Calculated properties

| Crystal | Space group | System | Theory | Remark | Result |
|---|---|---|---|---|---|
| orthorhombic antiperovskite Sr₃SiO | - | hole transport | r2SCAN + SOC | The undoped crystal's own electrons and holes change the coefficient by 10 μV/K or more up to 10¹⁸ per cm³ at 600 K and up to 10¹⁹ at 900 K, and the second set's often at heavier doping and lower temperature too. Those values hang on the gap, and on giving electrons and holes the same relaxation time. r2SCAN usually makes a gap too narrow. HSE06 gives these bands a gap of 0.71 eV | thermoelectric power at room temperature and a carrier density of 1e+21 cm⁻³ 27 uV/K |
| Ba₃Ca₂Si₂N₆ | C2/c | mobile electrons | r2SCAN + SOC | - | thermoelectric power at room temperature and a carrier density of 1e+21 cm⁻³ -24 uV/K |
| Ba-Sr-Sn compound BaSrSn | Pnma | hole transport | r2SCAN + SOC | The undoped crystal's own electrons and holes change the coefficient by 10 μV/K or more up to 10¹⁹ per cm³ at 600 K and up to 10²⁰ at 900 K, and the second set's often at heavier doping and lower temperature too. Those values, of which some even have their sign reversed, hang on the gap, and on giving electrons and holes the same relaxation time. r2SCAN usually makes a gap too narrow. HSE06 gives these bands a gap of 0.33 eV | thermoelectric power at room temperature and a carrier density of 1e+21 cm⁻³ 18 uV/K |
| Ba₂SnS₃F₂ | Pnma | mobile electrons | r2SCAN + SOC | - | thermoelectric power at room temperature and a carrier density of 1e+18 cm⁻³ -519 uV/K; thermoelectric power at room temperature and a carrier density of 1e+19 cm⁻³ -324 uV/K; thermoelectric power at room temperature and a carrier density of 1e+20 cm⁻³ -150 uV/K; thermoelectric power at room temperature and a carrier density of 1e+21 cm⁻³ -24 uV/K |
| C6H8AgIN2 | P-1 | holes | HSE06 + SOC | - | thermoelectric power at room temperature and a carrier density of 1e+21 cm⁻³ 17 uV/K |
| MoNiP₂ (molybdenum nickel phosphide) | P6₃/mmc | hole transport | r2SCAN + SOC | The undoped crystal's own electrons and holes change the coefficient by 10 μV/K or more up to 10²¹ per cm³ at 300 K, up to 10²¹ at 600 K and up to 10²¹ at 900 K, and the second set's often at heavier doping and lower temperature too. Those values, of which some even have their sign reversed, hang on the overlap, and on giving electrons and holes the same relaxation time. r2SCAN can close a real gap. HSE06 gives these bands no gap | thermoelectric power at room temperature and a carrier density of 1e+18 cm⁻³ -1 uV/K; thermoelectric power at room temperature and a carrier density of 1e+19 cm⁻³ -1 uV/K; thermoelectric power at room temperature and a carrier density of 1e+20 cm⁻³ -1 uV/K |
| BaNb₂O₃(PO₄)₂ | R3̄c | mobile electrons | r2SCAN + SOC | - | thermoelectric power at room temperature and a carrier density of 1e+18 cm⁻³ -742 uV/K; thermoelectric power at room temperature and a carrier density of 1e+19 cm⁻³ -545 uV/K; thermoelectric power at room temperature and a carrier density of 1e+20 cm⁻³ -352 uV/K; thermoelectric power at room temperature and a carrier density of 1e+21 cm⁻³ -177 uV/K |
| C₈H₇CuO₂S | Pc | hole transport | r2SCAN + SOC | - | thermoelectric power at room temperature and a carrier density of 1e+18 cm⁻³ 496 uV/K; thermoelectric power at room temperature and a carrier density of 1e+19 cm⁻³ 298 uV/K; thermoelectric power at room temperature and a carrier density of 1e+20 cm⁻³ 105 uV/K |
| Ba2MgUO6 | Fm-3m | electrons | r2SCAN + SOC | The undoped crystal's own electrons and holes change the coefficient by 10 μV/K or more up to 10¹⁸ per cm³ at 900 K, and the second set's often at heavier doping and lower temperature too. Those values hang on the gap, and on giving electrons and holes the same relaxation time. r2SCAN usually makes a gap too narrow. HSE06 gives these bands a gap of 3.63 eV; The electrons are so heavy that they may hop rather than move in bands, which the calculation assumes | thermoelectric power at room temperature and a carrier density of 1e+21 cm⁻³ -217 uV/K |
| SnNS | P2₁/c | mobile electrons | r2SCAN + SOC | - | thermoelectric power at room temperature and a carrier density of 1e+21 cm⁻³ -47 uV/K |
| Ruddlesden-Popper Ba₃Zr₂S₇ | I4/mmm | hole transport | HSE06 + SOC | - | thermoelectric power at room temperature and a carrier density of 1e+18 cm⁻³ 556 uV/K; thermoelectric power at room temperature and a carrier density of 1e+19 cm⁻³ 360 uV/K; thermoelectric power at room temperature and a carrier density of 1e+20 cm⁻³ 179 uV/K |
| YIrGe2 | Immm | electrons | r2SCAN + SOC | The undoped crystal's own electrons and holes change the coefficient by 10 μV/K or more up to 10²¹ per cm³ at 300 K, up to 10²¹ at 600 K and up to 10²¹ at 900 K, and the second set's often at heavier doping and lower temperature too. Those values hang on the overlap, and on giving electrons and holes the same relaxation time. HSE06 gives these bands no gap | thermoelectric power at room temperature and a carrier density of 1e+20 cm⁻³ -4 uV/K |
| Ba₂Mg₂Sb₃ (barium magnesium antimonide) | C2/m | hole transport | HSE06 + SOC | - | thermoelectric power at room temperature and a carrier density of 1e+21 cm⁻³ 0 uV/K |
| Ge3As2Te6 | R3m | holes | r2SCAN + SOC | The undoped crystal's own electrons and holes change the coefficient by 10 μV/K or more up to 10²⁰ per cm³ at 300 K, up to 10²⁰ at 600 K and up to 10²⁰ at 900 K, and the second set's often at heavier doping and lower temperature too. Those values hang on the overlap, and on giving electrons and holes the same relaxation time. r2SCAN can close a real gap. HSE06 gives these bands no gap | thermoelectric power at room temperature and a carrier density of 1e+21 cm⁻³ 12 uV/K |
| Sr₅Bi₂OS | P4/mmm | mobile electrons | HSE06 + SOC | - | thermoelectric power at room temperature and a carrier density of 1e+18 cm⁻³ -383 uV/K; thermoelectric power at room temperature and a carrier density of 1e+19 cm⁻³ -197 uV/K; thermoelectric power at room temperature and a carrier density of 1e+20 cm⁻³ -66 uV/K; thermoelectric power at room temperature and a carrier density of 1e+21 cm⁻³ -35 uV/K |
| ZrSiTe | P4/nmm | holes | r2SCAN + SOC | The undoped crystal's own electrons and holes change the coefficient by 10 μV/K or more up to 10²¹ per cm³ at 300 K, up to 10²¹ at 600 K and up to 10²¹ at 900 K, and the second set's often at heavier doping and lower temperature too. Those values, of which some even have their sign reversed, hang on the overlap, and on giving electrons and holes the same relaxation time. r2SCAN can close a real gap. HSE06 gives these bands no gap | thermoelectric power at room temperature and a carrier density of 1e+18 cm⁻³ -4 uV/K; thermoelectric power at room temperature and a carrier density of 1e+19 cm⁻³ -4 uV/K |
| 4H-Ge | P6₃/mmc | hole transport | HSE06 + SOC | - | thermoelectric power at room temperature and a carrier density of 1e+18 cm⁻³ 354 uV/K; thermoelectric power at room temperature and a carrier density of 1e+19 cm⁻³ 190 uV/K; thermoelectric power at room temperature and a carrier density of 1e+20 cm⁻³ 66 uV/K |
| HgTe | P3221 | electrons | HSE06 + SOC | - | thermoelectric power at room temperature and a carrier density of 1e+21 cm⁻³ -38 uV/K |
| LaTe₂ (lanthanum telluride) | P4/nmm | hole transport | r2SCAN + SOC | The undoped crystal's own electrons and holes change the coefficient by 10 μV/K or more up to 10²⁰ per cm³ at 300 K, up to 10²¹ at 600 K and up to 10²¹ at 900 K, and the second set's often at heavier doping and lower temperature too. Those values hang on the overlap, and on giving electrons and holes the same relaxation time. r2SCAN can close a real gap | thermoelectric power at room temperature and a carrier density of 1e+20 cm⁻³ 1 uV/K |
| Sb₄SiTe₇ | P3̄m1 | hole transport | r2SCAN + SOC | The undoped crystal's own electrons and holes change the coefficient by 10 μV/K or more up to 10¹⁸ per cm³ at 300 K, up to 10¹⁹ at 600 K and up to 10²⁰ at 900 K, and the second set's often at heavier doping and lower temperature too. Those values hang on the gap, and on giving electrons and holes the same relaxation time. r2SCAN usually makes a gap too narrow. HSE06 gives these bands a gap of 0.08 eV | thermoelectric power at room temperature and a carrier density of 1e+21 cm⁻³ 8 uV/K |
| Bi₂SiO₅ | C2/c | hole transport | HSE06 + SOC | - | thermoelectric power at room temperature and a carrier density of 1e+21 cm⁻³ 171 uV/K |
| TlHg₅Cl₁₁ (thallium mercury chloride) | C2/m | mobile electrons | HSE06 + SOC | - | thermoelectric power at room temperature and a carrier density of 1e+21 cm⁻³ -21 uV/K |
| SnSe₃ (tin selenide) | P2₁/m | mobile electrons | HSE06 + SOC | - | thermoelectric power at room temperature and a carrier density of 1e+20 cm⁻³ 7 uV/K |
| Li-Sr-Bi compound LiSrBi | Pnma | mobile electrons | HSE06 + SOC | - | thermoelectric power at room temperature and a carrier density of 1e+18 cm⁻³ -465 uV/K; thermoelectric power at room temperature and a carrier density of 1e+19 cm⁻³ -273 uV/K; thermoelectric power at room temperature and a carrier density of 1e+20 cm⁻³ -125 uV/K; thermoelectric power at room temperature and a carrier density of 1e+21 cm⁻³ -40 uV/K |